First-principles data

At the PET-MAD-S 1.6 (machine-learned potential) level, Sn4PbSe5 in I4/m (+1.2% uniaxial strain along [100]) shows an energy relative to the unstrained structure of 0.866 meV/atom and a uniaxial stress (tension positive) of 0.855 GPa. According to MACE-MPA-0 (machine-learned potential), orthorhombic SrCu2O3 in Cmmm, No. 65 (uniaxial [001] strain of -3%) has an energy relative to the unstrained structure of 3.673 meV/atom and a uniaxial stress (tension positive) of -2.894 GPa. According to r2SCAN meta-GGA, rhombohedral Ca6MoWO12 in R-3, No. 148 (ε = +3% along [11-20], all other strain components zero) has an energy relative to the unstrained structure of 7.207 meV/atom and a uniaxial stress (tension positive) of 5.754 GPa. According to r2SCAN meta-GGA, rhombohedral Mg3Hg2STe4 in R3m, No. 160 (uniaxial [1-100] strain of +3%) has an energy relative to the unstrained structure of 3.680 meV/atom and a uniaxial stress (tension positive) of 1.243 GPa. According to PET-OMat-S (machine-learned potential), tetragonal Al3NbMo4 in P4/mmm, No. 123 (under biaxial strain of -1.5% in the (100) plane) has an energy relative to the unstrained structure of 8.967 meV/atom and a direction-averaged in-plane stress σip (positive for tension) of -6.152 GPa. At the PET-MAD-S 1.6 (machine-learned potential) level, tetragonal Zr4MoN4 in I4/m, No. 87 (+1.5% biaxial strain in (001), no Poisson relaxation) shows an energy relative to the unstrained structure of 9.410 meV/atom and a direction-averaged in-plane stress σip (positive for tension) of 7.592 GPa. At the PET-OMat-S+D3(BJ) (machine-learned potential) level, BaScAuTe3 in Cmcm (-2.4% biaxial strain in the (001) plane, other dimensions held) shows an energy relative to the unstrained structure of 12.26 meV/atom and a direction-averaged in-plane stress σip (positive for tension) of -2.987 GPa. According to MACE-MPA-0 (machine-learned potential), trigonal GaAl3SbAs3 in P3m1, No. 156 (under biaxial strain of +2.4% in the (0001) plane) has an energy relative to the unstrained structure of 11.19 meV/atom and a direction-averaged in-plane stress σip (positive for tension) of 2.863 GPa. At the PET-OMAD-S (machine-learned potential) level, orthorhombic BaTl2O4 in Cmcm, No. 63 (ε = +1.5% along [001], all other strain components zero) shows an energy relative to the unstrained structure of 1.737 meV/atom and a uniaxial stress (tension positive) of 2.340 GPa. At the PET-OMat-S (machine-learned potential) level, rhombohedral RuCo3Ni3 in R3m, No. 160 (under biaxial strain of +0.75% in the (0001) plane) shows an energy relative to the unstrained structure of 1.717 meV/atom and a direction-averaged in-plane stress σip (positive for tension) of 3.201 GPa. According to r2SCAN meta-GGA, cubic Mg6GeO8 in Fm-3m, No. 225 (under biaxial strain of +0.8% in the (001) plane) has an energy relative to the unstrained structure of 1.017 meV/atom and a direction-averaged in-plane stress σip (positive for tension) of 2.382 GPa. At the PET-OMat-S (machine-learned potential) level, monoclinic Sc2ZrTaN4 in P2/m, No. 10 (ε = +2.25% along [001], all other strain components zero) shows an energy relative to the unstrained structure of 7.278 meV/atom and a uniaxial stress (tension positive) of 8.973 GPa. According to SevenNet-0 (machine-learned potential), tetragonal BaTiO3 ([100], [001] shear strain component = +5.4%) has an energy relative to the unstrained structure of 8.310 meV/atom and a shear stress σs of 4.098 GPa. According to r2SCAN meta-GGA, monoclinic PdAu2 in C2/m, No. 12 (uniaxial [010] strain of -3.6%) (remark: doubtful) has an energy relative to the unstrained structure of 3.766 meV/atom. At the r2SCAN meta-GGA level, tetragonal NbTe4 in P4/mcc, No. 124 (under biaxial strain of +0.75% in the (100) plane) shows an energy relative to the unstrained structure of 0.759 meV/atom and a direction-averaged in-plane stress σip (positive for tension) of 0.632 GPa. According to rMS-RPBEl, CuAu-type CuInS2 (uniaxial [110] strain of -1%) has an energy relative to the unstrained structure of -0.016 meV/atom and a uniaxial stress (tension positive) of -0.432 GPa. At the rigid-ion Morse (force field) level, trigonal ZnO in P3m1, No. 156 (under biaxial strain of +3.6% in the (0001) plane) shows an energy relative to the unstrained structure of 18.93 meV/atom and a direction-averaged in-plane stress σip (positive for tension) of 6.859 GPa. According to PET-OMat-S (machine-learned potential), SrHg2Ga2 in P4/nmm (-2% biaxial strain in the (110) plane) has an energy relative to the unstrained structure of 3.778 meV/atom and a direction-averaged in-plane stress σip (positive for tension) of -1.184 GPa. According to r2SCAN+D3(BJ), triclinic C4H5NO4S in P-1, No. 2 (under biaxial strain of +3% in the (001) plane) has an energy relative to the unstrained structure of 1.096 meV/atom and a direction-averaged in-plane stress σip (positive for tension) of 0.515 GPa. According to PET-OMat-S (machine-learned potential), tetragonal SrMnSb2 in P4/nmm, No. 129 (under biaxial strain of +1.5% in the (001) plane) has an energy relative to the unstrained structure of 2.550 meV/atom and a direction-averaged in-plane stress σip (positive for tension) of 0.969 GPa. At the PET-OMat-S (machine-learned potential) level, Cs2AuBi in Cmcm (+1.5% biaxial strain in the (001) plane) shows an energy relative to the unstrained structure of 1.342 meV/atom and a direction-averaged in-plane stress σip (positive for tension) of 0.301 GPa. At the GAM level, Pb2Cd2SnS5 in I4mm (-1% biaxial strain in the (110) plane) shows an energy relative to the unstrained structure of 1.729 meV/atom and a direction-averaged in-plane stress σip (positive for tension) of -0.863 GPa. At the r2SCAN meta-GGA level, hexagonal SrTa4O11 in P6322, No. 182 (ε = +2% along [1-100], all other strain components zero) shows an energy relative to the unstrained structure of 2.740 meV/atom and a uniaxial stress (tension positive) of 3.620 GPa. According to r2SCAN+D3(BJ), triclinic SnAu2H8 in P-1, No. 2 (uniaxial [100] strain of -0.8%) has an energy relative to the unstrained structure of 0.121 meV/atom and a uniaxial stress (tension positive) of -0.242 GPa.